Calculated properties

compound & case & functional & remark & net atomic charge of the reacting Si in the TS from Bader analysis [e] & net atomic charge of the reacting O in the TS from Bader analysis [e] & net atomic charge of the reacting C in the TS from Bader analysis [e] & net atomic charge of the reacting F in the TS from Bader analysis [e] \\
\hline
F-terminated α-cristobalite SiO2(101) (4.9 F nm⁻²) & etch step (*O)2SiF2 + CHF3(g) → (*O)SiF3 + *OCHF2 (CHF3 breaking the Si-O back bond; once the site has reacted with 1 HF), 1.63 nm² cell & r2SCAN+rVV10 & charges from the smooth valence density & 3.29 & -1.54 & 1.66 & -0.83 \\